DFT results

Q: What does HSE06 give for Sn2Pt2ThCe (No. 115)?
A: The calculated smallest valence-to-conduction band separation at the same k-point is 0.81 eV.

Q: What does r2SCAN give for Al3CdSr2 (No. 166)?
A: The E_form is -0.27 eV atom⁻¹.

Q: What does r2SCAN give for TlAuC4N4 (No. 88)?
A: The crystallographic density D_x is 4.36 g/cm3 and the cohesive energy per atom is 5.03 eV atom⁻¹.

Task: estimate the r2SCAN result for K2TeI4 (No. 123) (no spin).
Answer: mean atomic volume 45.8 Å³/atom

Q: What does r2SCAN give for Tl2Sb2TeSe3 (R3m)?
A: The crystallographic density D_x is 6.88 g/cm3, the energy relative to competing phases is 16 meV/atom and the cohesive energy per atom is 2.73 eV atom⁻¹.

Q: What does r2SCAN, from the optical spectrum give for Mo2IrB2 (P4/mbm)?
A: The Drude plasma frequency is 3.72 eV.

Q: What does HSE06 give for TlIO3 (thallium iodate) (No. 160)?
A: The calculated smallest valence-to-conduction band separation at the same k-point is 3.80 eV.

Task: estimate the r2SCAN result for CdRhNi2N (No. 123).
Answer: mean atomic volume 12.0 Å³/atom